MgCd3SeSTe2 (Cm) by HSE06 (remark: doubtful: it includes the strain energy of another functional's geometry) => energy of mixing from MgCd3S2Te2 and MgCd3Se2Te2 in the Cm structure 0.502 meV/atom